Simulation summary

| Formula | Case | Theory | Remark | Log10 of the equilibrium fractional coverage by the intact molecule, ignoring reactions (250 °C) |
|---|---|---|---|---|
| amorphous SiO2 with 4.1 OH per nm² | tricarbonyl(trimethylenemethane)ruthenium adsorbed on a full inhibitor layer of 1,2,4-triazole (bound by triazole + OH* → C2H2N3* + H2O; 3.4 per nm²), 1.45 nm² cell, gas at 10 Pa | transition-state theory on HSE06-D3(BJ)//r²SCAN+rVV10 | not checked against measurements; one patch of a glass that a learned potential made; the slab has a lower form; with estimated vibrations | -8.6 |